Calculated properties

FrRb$_2$Sb [#225] by r²SCAN+rVV10 -> Rb 4p PDOS per atom integrated over occupied states 6.0, Rb 4p-band center vs. VBM (occupied states) -12.28 eV, Sb 5s PDOS per atom integrated over occupied states 1.8, Sb 5s-band center vs. VBM (occupied states) -7.20 eV, Sb 5p PDOS per atom integrated over occupied states 4.8, Sb 5p-band center vs. VBM (occupied states) -0.39 eV
CsKAsP$_2$ [#69] by r²SCAN+rVV10 -> cell volume per atom 31.2 Å3/atom
SnSi(PO4)2 [C2/m] by r2SCAN meta-GGA -> C11 159 GPa, C12 89.4 GPa, C13 38.7 GPa, C22 326 GPa, C23 57.2 GPa, C33 142 GPa
C-type chromium metaphosphate by r²SCAN+U -> E$_{VBM}$ − E$_{VBM}$(opposite spin) 1.00 eV, E$_{CBM}$(opposite spin) − E$_{CBM}$ 0.89 eV